First-principles data

Compound	Space group	Case	Method	Remark	Result	measured
rhombohedral Sn3Si5	R3m, No. 160	substitutional In on the Sn site (site 1 of 3), sublattice concentration 1/12	PBE	-	a-axis length 4.174 angstrom; lattice parameter c 41.25 angstrom; average distance from the dopant site to its 4 nearest neighbors 2.634 angstrom; ΔV/V (per-atom volumes) -0.083 %	-
1T-tantalum diselenide	-	substitutional P on the Se site, -3% equibiaxial strain parallel to (0001), P doping level 12.5%	PBE+D3(BJ)	-	a-axis length 3.337 angstrom; lattice parameter c 6.126 angstrom; average distance from the dopant site to its 3 nearest neighbors 2.458 angstrom; ΔV/V (per-atom volumes) -1.972 %	-
rhombohedral Ga3Al2As5	R3m, No. 160	substitutional P on the As site (site 1 of 5), sublattice concentration 1/20	PBEsol	-	a-axis length 4.001 angstrom; lattice parameter c 48.91 angstrom; average distance from the dopant site to its 4 nearest neighbors 2.392 angstrom; ΔV/V (per-atom volumes) -0.572 %	-
tetragonal V2CoNiGe2	P-4m2, No. 115	-	PBE	-	a-axis length 3.919 angstrom; lattice parameter c 5.558 angstrom; mass per unit volume 7.095 g/cm3; mean nearest-neighbour distance 2.378 angstrom; Ge–neighbour distance averaged over the 4 closest atoms 2.402 angstrom	-
monoclinic Y2TaNbO8	C2, No. 5	-	r2SCAN	-	a-axis length 7.029 angstrom; lattice parameter b 10.98 angstrom; lattice parameter c 5.076 angstrom	-
monoclinic Ge2SSe	P21/m, No. 11	substitutional Sb on the Se site, 25% Sb doping	rev-vdW-DF2	-	a-axis length 4.194 angstrom; lattice parameter b 3.823 angstrom; lattice parameter c 11.28 angstrom; average distance from the dopant site to its 3 nearest neighbors 2.813 angstrom; ΔV/V (per-atom volumes) 1.248 %	-
hexagonal boron nitride	P-6m2, No. 187	substitutional O on the N site (site 1 of 2), sublattice concentration 1/18	rev-vdW-DF2	-	a-axis length 2.511 angstrom; lattice parameter c 6.407 angstrom; average distance from the dopant site to its 3 nearest neighbors 1.496 angstrom; ΔV/V (per-atom volumes) -1.065 %	-
MoPO5	P4/n	Si substituting for P, 1 in 4	PBEsol	-	a-axis length 6.277 angstrom; lattice parameter c 4.213 angstrom; average distance from the dopant site to its 4 nearest neighbors 1.620 angstrom; ΔV/V (per-atom volumes) 2.299 %	-
orthorhombic FeCoPd2	Pmmm, No. 47	substitutional Mn on the Fe site, sublattice concentration 1/8	PBE	-	a-axis length 2.695 angstrom; lattice parameter b 3.765 angstrom; lattice parameter c 5.397 angstrom; average distance from the dopant site to its 12 nearest neighbors 2.715 angstrom; ΔV/V (per-atom volumes) 0.396 %	-
Cd2Hg3ZnSe6	Cm	Cl substituting for Se (next to 2 Hg and 2 Zn), 8.33% Cl	r2SCAN	-	a-axis length 22.75 angstrom; lattice parameter b 4.310 angstrom; lattice parameter c 7.105 angstrom; average distance from the dopant site to its 4 nearest neighbors 3.007 angstrom; ΔV/V (per-atom volumes) 2.977 %	-
monoclinic In2PAs	Pm, No. 6	-	PBEsol	-	a-axis length 7.321 angstrom; lattice parameter b 4.232 angstrom; lattice parameter c 10.36 angstrom; mass per unit volume 5.207 g/cm3; mean nearest-neighbour distance 2.574 angstrom; angle between the a and c axes of the conventional cell 90.06 °	-
orthorhombic TiTaC	Imma, No. 74	substitutional Nb on the Ti site, sublattice concentration 1/8	PBEsol	-	a-axis length 6.280 angstrom; lattice parameter b 6.285 angstrom; lattice parameter c 8.046 angstrom; average distance from the dopant site to its 3 nearest neighbors 2.176 angstrom; ΔV/V (per-atom volumes) 0.300 %	-
orthorhombic Sn3GeO8	Immm, No. 71	substitutional Ta on the Sn site (site 2 of 2), sublattice concentration 1/6	PBE	-	a-axis length 6.346 angstrom; lattice parameter b 6.733 angstrom; lattice parameter c 6.753 angstrom; average distance from the dopant site to its 6 nearest neighbors 2.014 angstrom; ΔV/V (per-atom volumes) 1.034 %	-
trigonal InGa3Te2Se2	P3m1, No. 156	substitutional As on the Se site (site 1 of 2), 25% As doping	PBE+D3(BJ)	-	a-axis length 3.986 angstrom; lattice parameter c 16.06 angstrom; average distance from the dopant site to its 3 nearest neighbors 2.462 angstrom; ΔV/V (per-atom volumes) -1.911 %	-
tetragonal Mn3Fe3Co2	P-4m2, No. 115	substitutional vanadium on the Mn site (next to 4 Fe and 4 Mn), sublattice concentration 1/12	PBEsol	doubtful	a-axis length 3.966 angstrom; lattice parameter c 5.621 angstrom; average distance from the dopant site to its 8 nearest neighbors 2.439 angstrom; ΔV/V (per-atom volumes) 0.724 %	-
In6As5N	P31m	Ga substituting for In (site 2 of 3), 1 in 18	r2SCAN	-	a-axis length 7.208 angstrom; lattice parameter c 6.802 angstrom; average distance from the dopant atom to the nearest neighboring atom 1.983 angstrom; ΔV/V (per-atom volumes) -1.360 %	-
orthorhombic TiW2	Fmmm, No. 69	-	PBE	-	a-axis length 3.175 angstrom; lattice parameter b 4.526 angstrom; lattice parameter c 13.51 angstrom; mass per unit volume 14.22 g/cm3; mean nearest-neighbour distance 2.742 angstrom; shortest interatomic distance 2.731 angstrom	-
Ba2CoO4	Pnma	Fe substituting for Co, 1 in 4	r2SCAN	not the ground state	a-axis length 7.634 angstrom; lattice parameter b 5.905 angstrom; lattice parameter c 10.42 angstrom; average distance from the dopant site to its 4 nearest neighbors 1.775 angstrom; ΔV/V (per-atom volumes) -0.108 %	-
monoclinic SnGe7	Cm, No. 8	substitutional Si on the Ge site (site 7 of 7), sublattice concentration 1/28	PBEsol	-	a-axis length 15.15 angstrom; lattice parameter b 4.083 angstrom; lattice parameter c 7.085 angstrom; average distance from the dopant site to its 4 nearest neighbors 2.445 angstrom; ΔV/V (per-atom volumes) -0.492 %	-
1T-TiSe2	P-3m1	-	r2SCAN+D3(BJ)	-	a-axis length 3.535 angstrom; lattice parameter c 6.034 angstrom	a = 3.53, c = 6 Å (CdI2 type)
B2 CoGa	Pm-3m	-	PBE	-	a-axis length 2.891 angstrom; mass per unit volume 8.844 g/cm3; mean nearest-neighbour distance 2.503 angstrom; shortest interatomic distance 2.503 angstrom	a = 2.875 Å (B2)
trigonal GaAlNAs	P3m1, No. 156	substitutional Cd on the Ga site, sublattice concentration 1/9	PBE	-	a-axis length 3.616 angstrom; lattice parameter c 6.081 angstrom; average distance from the dopant site to its 3 nearest neighbors 2.436 angstrom; ΔV/V (per-atom volumes) 0.876 %	-
hexagonal HfZr3N4	P-6m2, No. 187	-	r2SCAN	-	a-axis length 3.173 angstrom; lattice parameter c 10.95 angstrom	-
NiO	R-3m	-	PBEsol	-	a-axis length 2.923 angstrom; lattice parameter c 7.089 angstrom	a = 4.18 Å (NaCl type, rhombohedrally distorted)
Al2NP	R-3m	-	PBEsol	-	a-axis length 3.136 angstrom; lattice parameter c 16.63 angstrom	-
triclinic SiGe	P1, No. 1	substitutional P on the Ge site (site 6 of 6), sublattice concentration 1/24	r2SCAN	-	a-axis length 3.905 angstrom; lattice parameter b 6.799 angstrom; lattice parameter c 10.35 angstrom; average distance from the dopant site to its 4 nearest neighbors 2.361 angstrom; ΔV/V (per-atom volumes) -0.608 %	-
spinel germanium nitride	-	substitutional S on the N site, sublattice concentration 1/16	PBEsol	-	a-axis length 8.364 angstrom; average distance from the dopant site to its 4 nearest neighbors 2.316 angstrom; ΔV/V (per-atom volumes) 4.964 %	-
tetragonal PbSiGe2	P-4m2, No. 115	substitutional Ga on the Pb site, 25% Ga doping	PBE	-	a-axis length 4.130 angstrom; lattice parameter c 6.082 angstrom; average distance from the dopant site to its 4 nearest neighbors 2.518 angstrom; ΔV/V (per-atom volumes) -4.080 %	-
rhombohedral Pb2SnTiO6	R3m, No. 160	substitutional Bi on the Pb site (site 2 of 2), sublattice concentration 1/6	r2SCAN	-	a-axis length 5.725 angstrom; lattice parameter c 14.09 angstrom; average distance from the dopant site to its 3 nearest neighbors 2.212 angstrom; ΔV/V (per-atom volumes) 1.824 %	-
Sn3Si3N8	P-6	Ga substituting for Si, 1 in 6	r2SCAN	-	a-axis length 8.314 angstrom; lattice parameter c 3.173 angstrom; average distance from the dopant site to its 4 nearest neighbors 1.922 angstrom; ΔV/V (per-atom volumes) 2.455 %	-
Rh3Si2	-	thin film exposing the (0001) face, roughly 10 angstroms thick	PBEsol	-	a-axis length 3.967 angstrom; mean nearest-neighbour distance 2.393 angstrom; vertical distance between the top and bottom atoms 8.043 angstrom	-
monoclinic ZrPt3Si4	Pm, No. 6	substitutional Ta on the Zr site, at a (001) biaxial strain of -3% (ordered structure's axes), site fraction 1/4	PBEsol	-	a-axis length 5.517 angstrom; lattice parameter b 3.515 angstrom; lattice parameter c 6.386 angstrom; average distance from the dopant site to its 10 nearest neighbors 2.715 angstrom; ΔV/V (per-atom volumes) -0.634 %	-